At the DFT-r2SCAN level, CrPd5S (#123) shows an unscreened plasma frequency of 3.07 eV, a square root of the mean-square Fermi velocity of 2.58 ×10⁵ m/s, a figure of merit ρ0λ of 14.8 ×10⁻¹⁶ Ω m², a smallest intraband plasma frequency of 3.05 eV, a largest principal plasma frequency of 3.11 eV and a resistivity–mean free path product along the best axis of 14.3 ×10⁻¹⁶ Ω m².
According to DFT-r2SCAN, Cu4Mo5O17 (P-1) has a shear elastic modulus of 33.2 GPa, a modulus of elasticity of 88.2 GPa, a Poisson's ratio (μ) of 0.33, a mass per unit volume of 5.35 g/cm3, a K of 82.9 GPa and a universal anisotropy of 0.43.
At the DFT-r2SCAN level, TiNb3Ga2C2 (P3m1) shows a ρλ product along the least favorable axis of 37.0 ×10⁻¹⁶ Ω m².
According to DFT-r2SCAN, TiPdAuGa (F-43m) has a Fermi-level DOS including spin-orbit effects of 0.53 per eV per atom.
At the r2SCAN+rVV10 level, C6H2ClLi2N9 (#1) shows an effective electron mass at 20° to the [1−11] direction of 1.5 m₀, an effective electron mass at 9° to the [110] direction of 1.7 m₀ and an effective electron mass at 19° to the [10−1] direction of 2.4 m₀.
At the r2SCAN+U level, ZnNi4O6 (Cmcm) shows a ρλ product along the least favorable axis of 97.0 ×10⁻¹⁶ Ω m² and a current spin polarization of 100 %.
According to DFT-r2SCAN, Cu8Ge (#139) has a DOS at EF of 0.28 per eV per atom.
According to DFT-r2SCAN, Ba6PtS (#148) has a per-atom electron population of the occupied Ba(5p) states of 6.0, an occupied Ba 5p band center relative to the Fermi level of -14.55 eV, a per-atom electron population of the occupied Pt(5d) states of 9.5, an occupied Pt 5d band center relative to the Fermi level of -3.01 eV, a per-atom electron population of the occupied S(3p) states of 5.5 and an occupied S 3p band center relative to the Fermi level of -3.69 eV.